Calculated properties

Calculations on a neutral tellurium monovacancy (next to 3 Cr and 1 In) in rhombohedral Cr₃InTe₈V (R3m, No. 160) (26-atom supercell, elemental reference states) with MACE-MPA-0 (machine-learned potential) yield a defect formation energy of 1.7 eV.
Calculations on a neutral carbon monovacancy (site 6 of 6) in trigonal C₆NbTa₃V₂ (P3m1, No. 156) (48-atom supercell, elemental reference states) with PBEsol yield a defect formation energy of -0.1 eV.
With PET-MAD-S 1.6+D3(BJ) (machine-learned potential), we obtain for a neutral selenium monovacancy (site 2 of 4) in triclinic SSe₂ (P1, No. 1) (36-atom supercell, S-rich conditions) a defect formation energy of 0.5 eV.
With r2SCAN+SOC, we obtain for a neutral Te interstitial in Y8ZnTe4Se3 (R-3m) (32-atom cell, from the pure elements) (remark: doubtful: it includes the strain energy of another functional's geometry) a defect formation energy of 1.2 eV.
With rSCAN, we obtain for neutral sulfur on the rhodium site in orthorhombic AgRhS₄Sn (Imma, No. 74) (28-atom supercell, elemental reference states) (remark: doubtful: it includes the strain energy of another functional's geometry) a defect formation energy of 4.3 eV.
With r2SCAN+D3(BJ)-ATM, we obtain for a neutral hydrogen monovacancy (site 3 of 3) in triclinic BH₃Na (P1̄, No. 2) (60-atom supercell, elemental reference states) (remark: doubtful: it includes the strain energy of another functional's geometry) a defect formation energy of 1.8 eV.
Calculations on neutral interstitial oxygen in cubic Ba₂FeLaO₆ (Fm3̄m, No. 225) (30-atom supercell, elemental reference states) with HSE06 (remark: not the ground state; doubtful: it includes the strain energy of another functional's geometry) yield a defect formation energy of 1.2 eV.
With HSE06, we obtain for a neutral Mo-on-Ru antisite (next to 6 Ru, 4 Ta and 4 W) in Ta2W2MoRu5 (P2/m) (30-atom cell, from the pure elements) (remark: doubtful: it includes the strain energy of another functional's geometry) a defect formation energy of 0.1 eV.
Calculations on a neutral titanium monovacancy in orthorhombic Si₄TaTi (F222, No. 22) (36-atom supercell, elemental reference states) with PBEsol yield a defect formation energy of 4.0 eV.
With LDA, we obtain for a neutral zinc monovacancy (12-fold site) in orthorhombic Ir₃Mg₂Zn₃ (Amm2, No. 38) (24-atom supercell, elemental reference states) (remark: doubtful: it includes the strain energy of another functional's geometry) a defect formation energy of 3.4 eV.
Calculations on a neutral arsenic monovacancy (next to 1 B) in orthorhombic Al₂As₃B (Imm2, No. 44) (30-atom supercell, elemental reference states) with HSE06 (remark: doubtful: it includes the strain energy of another functional's geometry) yield a defect formation energy of 3.8 eV.
With WC, we obtain for a neutral gold monovacancy (next to 3 Ge) in monoclinic Au₅Ba₄Ge₃ (Cm, No. 8) (36-atom supercell, elemental reference states) (remark: doubtful: it includes the strain energy of another functional's geometry) a defect formation energy of 1.7 eV.